DFT results

rhombohedral Bi<sub>2</sub>MgTe<sub>4</sub> [R-3m] by vdW-DF-cx => net magnetization 0.0 μB/atom
BSb3N [P321] by PBEsol => net magnetization 0.0 μB/atom
trigonal SrC<sub>3</sub>Br [P-3m1] by r2SCAN => net magnetization 0.0 μB/atom
cubic MgS<sub>2</sub> [Pa-3] by r2SCAN => net magnetization 0.0 μB/atom
orthorhombic Ba<sub>5</sub>O<sub>4</sub> [Immm] by r2SCAN+rVV10 => net magnetization 0.0 μB/atom
rhombohedral Ba<sub>2</sub>Ge<sub>4</sub>Te<sub>3</sub>Se<sub>7</sub> [R32] by r2SCAN+rVV10 => net magnetization 0.0 μB/atom
rhombohedral Au<sub>3</sub>ZnGa<sub>3</sub> [R3m] by PBEsol => net magnetization 0.0 μB/atom
HfTa2 [P-3m1] by r2SCAN+D4 => net magnetization 0.0 μB/atom